{"compound": "hydroxylated wurtzite ZnO(0001), with 5.6 bridging OH per nm²", "system": "surface O atom (bonded to H and Zn, and to In of the adsorbate; 0.5 Å above the adsorbate-free surface's top heavy atom) beside the adsorbed product of the step O-H* + In(acac)3 → O-In(acac)2* + Hacac, coverage 0.92 per nm²", "method": "r²SCAN ΔSCF on r²SCAN+rVV10 geometries", "remark": "its lab check passed, but had no case like this; the slab has an unscreened polarization field; the slab's own field lowers the top's lines by roughly 0.2 eV against the substrate's; the product may have lower forms", "O 1s binding energy (referenced to the vacuum level of the adsorbate-free surface, calibrated to one measured line) [eV]": 534.72, "O 1s chemical shift referenced to the substrate's own O 1s line [eV]": 1.44, "initial-state part of BE(O 1s) − BE(substrate O 1s) [eV]": 0.36}